First-principles data

When vanadium molybdenum bromide (VMoBr6) (space group P-6, #174) is calculated with r2SCAN+rVV10, the volume is 26 Å^3/atom.